α-cristobalite SiO2(101) with 4.9 Si-H per nm², recoil ejection of H from the surface, kick along the outward normal to the H atom, which has 1 H-Si bond to the surface and is outermost, 1.63 nm² cell at 0 K / r2SCAN (remark: not checked against measurements) / vertical dissociation energy for removing a neutral hydrogen atom at fixed geometry 4.29 eV
Cl/Si(100) at a coverage of 3.4 nm⁻² (substrate initially bare with p(2×2) buckled dimers), recoil ejection of Cl from the surface, kick along the outward normal to the Cl atom, which has 1 Cl-Si bond to the surface and is outermost, 1.18 nm² cell at 0 K / HSE06 on r2SCAN geometries (remark: the same calculation in r2SCAN missed its lab check on differences between elements' cohesive energies) / vertical dissociation energy for removing a neutral chlorine atom at fixed geometry 4.09 eV
pristine (100)-oriented Si$_{0.5}$Ge$_{0.5}$ surface with p(2×2)-ordered asymmetric dimers, recoil ejection of Ge from the surface, kick along the outward normal to the Ge atom, which has 1 Ge-Ge and 2 Ge-Si bonds to the surface and lies 0.01 Å below the highest atom, 1.22 nm² cell at 0 K / PBEsol on r2SCAN geometries (remark: not checked against measurements) / vertical dissociation energy for removing a neutral germanium atom at fixed geometry 5.75 eV